Within MACE-MPA-0 (machine-learned potential), LiTiPtAl in F-43m, no. 216 is found to have a ΔE_f of -0.83 eV/atom.

TiPt2S5Se in P3m1 was studied in HISS, where its calculated band-gap energy equals 0.92 eV.